Simulation summary

| crystal | system | theory | remark | lattice thermal conductivity κ$_{L}$ (300 K, 1e21 defects/cm³) [W/mK] |
|---|---|---|---|---|
| 4H-SiC | Mg substituting for C (MgC), polytype 4H, Mg relaxed away from the quasi-cubic C position, defect charge +2, 2 unpaired electrons, phonon scattering by carriers excluded, mean over directions | HSE06 (partly with r2SCAN force constants) + T-matrix and Boltzmann transport | the same calculation in r2SCAN missed its lab check on dopants that give free carriers; the defect's scattering is probably a little low; leaves out scattering by the defect's spin or reorientation; may not be converged in the phonon mesh; rough, as it's largely extrapolated to long waves; from a small supercell, whose images affect the defect strongly | 61.5 |